crystal & system & functional & A_iso(¹³C) [MHz] & ¹³C anisotropic hyperfine parameter b (A∥ = a + 2b) [MHz] & atomic spin population (Voronoi partitioning) [electrons] \\
\hline
4H-SiC & N_C–F_C, 4H polytype, charge -1, spin 1/2, on the hexagonal site of C and the quasi-cubic site of C, about C1 symmetry, nucleus: C with 4 Si at 1.85 to 1.88 Å, 1.88 Å from the atom with the most spin & PBEsol on HSE06 geometries & 30.4 & 3.58 & 0.042 \\